PrPd3Sb2 (space group C2/m, monoclinic) was studied in r2SCAN, where its crystal density equals 9.28 g/cm^3, its energy relative to competing phases equals -2 meV/atom and its density of states at the Fermi level equals 0.38 per eV per atom.
Within Boltzmann equation in the hybrid HSE06, Mg4VO5 (space group C2/m) (temperature: 300) (remark: without scattering by spins) is found to have a directionally averaged HSE06 κ$_{L}$ at 300 K of 27.04 W/m-K, a LTC in the most thermally resistive direction at 300 K from the phonon Boltzmann equation at the HSE06 level of 20.40 W/m-K and a lattice thermal conductivity anisotropy ratio κ$_{max}$/κ$_{min}$ at 300 K (BTE, HSE06) of 1.64.
Within r2SCAN, a (105)-oriented Ni$_{2}$BaP$_{2}$ surface (space group I4/mmm) (non-spin-polarized) is found to have a work function Φ of 2.81 eV.
Within r2SCAN+rVV10, TlIBr (space group I4/mmm) is found to have a net magnetization of 0.00 μB/atom.